DFT results

According to r2SCAN meta-GGA, CaCu₂Au₃ [P6/mmm, #191] has a density ρ of 11.39 g/cm3, a ⟨d_NN⟩ of 2.716 Å, an a of 5.550 Å, a c-axis length of 4.143 Å and a mean distance between the gold site and the 8 closest atoms of 2.697 Å. At the r2SCAN meta-GGA level, Ca₅NbO₆ [C2/m, #12] shows a density ρ of 4.137 g/cm3, a ⟨d_NN⟩ of 2.300 Å, an a of 5.766 Å, a lattice parameter b of 9.978 Å, a c-axis length of 5.765 Å and a conventional unit-cell parameter β of 109.5 degrees. According to r2SCAN meta-GGA, Ni₂PtCo [P4/mmm, #123] has a density ρ of 12.84 g/cm3, a ⟨d_NN⟩ of 2.562 Å, an a of 3.623 Å, a c-axis length of 3.660 Å and a mean distance between the cobalt site and the 12 closest atoms of 2.571 Å. At the r2SCAN meta-GGA level, V2MoP3 [R32] shows a density ρ of 5.881 g/cm3, a ⟨d_NN⟩ of 2.397 Å, an a of 5.490 Å, a c-axis length of 9.435 Å, an average distance from Mo to its 6 nearest neighbors of 2.429 Å and an average distance from V to its 6 nearest neighbors of 2.405 Å. According to r2SCAN meta-GGA, Zn₇Rh₂ [P3̄1m, #162] has a density ρ of 8.823 g/cm3, a ⟨d_NN⟩ of 2.642 Å, an a of 4.714 Å, a c-axis length of 6.489 Å and a mean distance between the zinc site and the 12 closest atoms of 2.703 Å. At the r2SCAN meta-GGA level, zinc-blende Sn₀.₅Ge₀.₅ ((110)-plane biaxial strain: -1.5%) shows a density ρ of 5.646 g/cm3, a ⟨d_NN⟩ of 2.626 Å, a shortest bond length from Ge to its first coordination sphere of 2.626 Å, a first-shell Ge bond distance (max.) of 2.643 Å and an out-of-plane strain normal to (110) of 0.845 %. According to DFT (PBEsol), Na₂LiAs [P6₃/mmc, #194] has a density ρ of 2.475 g/cm3, a ⟨d_NN⟩ of 2.846 Å, an a of 4.657 Å, a c-axis length of 9.133 Å and a mean distance between the arsenic site and the 11 closest atoms of 2.970 Å. At the r2SCAN meta-GGA level, Ta₃Co₅ [Cmmm, #65] shows a density ρ of 13.49 g/cm3, a ⟨d_NN⟩ of 2.515 Å, an a of 6.873 Å, a lattice parameter b of 7.777 Å, a c-axis length of 3.857 Å and an average distance from Co to its 12 nearest neighbors of 2.640 Å. According to r2SCAN meta-GGA, MgHfIrIn [F4̄3m, #216] has a density ρ of 11.66 g/cm3, a ⟨d_NN⟩ of 2.867 Å, an a of 6.622 Å and a mean distance between the indium site and the 8 closest atoms of 2.867 Å. According to r2SCAN meta-GGA, ordered Zr₀.₅Ti₃.₅CN [Imm2, #44] has a density ρ of 5.021 g/cm3, a ⟨d_NN⟩ of 2.097 Å, an a of 6.236 Å, a lattice parameter b of 7.029 Å, a c-axis length of 7.217 Å and an average distance from Zr to its 3 nearest neighbors of 2.228 Å. According to r2SCAN meta-GGA, LaZrAs₂ [R3̄m, #166] has a density ρ of 6.480 g/cm3, a ⟨d_NN⟩ of 2.844 Å, an a of 4.067 Å, a c-axis length of 20.39 Å and a mean distance between the zirconium site and the 6 closest atoms of 2.784 Å. At the r2SCAN meta-GGA level, Ti₄CuAgAl₆ [C2/m, #12] shows a density ρ of 4.669 g/cm3, a ⟨d_NN⟩ of 2.742 Å, an a of 7.825 Å, a lattice parameter b of 7.792 Å, a c-axis length of 6.427 Å and a conventional unit-cell parameter β of 107.7 degrees.